First-principles data

| Crystal | System | Theory | Remark | Ga 1s XPS binding energy shift (initial-state approximation) referenced to the mean of all Ga sites in the defect-free film [eV] | Initial-state chemical shift of the Ga 1s XPS binding energy from the same atom's defect-free value [eV] |
|---|---|---|---|---|---|
| amorphous InGaZnO4 | Ga atom (bonded to 4 O; 3.00 Å from the defect) at an O vacancy holding one H (charge +1; as H on metal; the missing O was bonded to 2 In, 1 Ga and 1 Zn; nearest metals In at 2.0 Å, Zn at 2.1 Å, Ga at 2.2 Å, In at 2.8 Å and Zn at 3.2 Å) | r2SCAN meta-GGA | not checked against measurements; a learned potential made the glass; without the cell's charged background, about 0.2 eV higher per unit of positive charge; with the core hole its sign may differ | 0.04 | 0.10 |